Within transition-state theory on optB88-vdW//r2SCAN+rVV10 (no better than guessing on published processes), the initial uptake of bis(acetylacetonato)dicarbonylruthenium with no inhibitor on bare tungsten(110) versus amorphous SiO₂, OH coverage 4.1 nm⁻² (precursor at 10 Pa) (remark: r2SCAN+rVV10 missed its lab check on sticking probabilities; first steps on ideal surfaces, not a film's selectivity; one patch of a glass that a learned potential made; the limits are for a further step that takes 1 s or no time; the slab has a lower form; this approach missed its lab check on selectivity; uptake on SiO2 is rough; uptake on W(110) may be too high) is found to have a lower limit of log10 of the uptake rate on W(110) over that on SiO2 (150 °C) of 0.0 and a upper limit of log10 of the uptake rate on W(110) over that on SiO2 (150 °C) of 7.6.